Simulation summary

Q: What does DFT (LDA) give for Al2Co in Fm-3m, #225?
A: The density of states within about 0.4 eV of the Fermi level is 0.575 states/eV per atom.